Calculated properties

Within DFT (r2SCAN), a scandium–nitrogen defect pair (Sc_Hf–N_O) in HfO2 (hafnium(IV) oxide) (space group Pca2_1) (net charge +1, oxygen site of coordination number 3, defect symmetry C1) is found to have a bond length N-O (at the defect) of 1.407 Å and a net spin moment of 1 μB.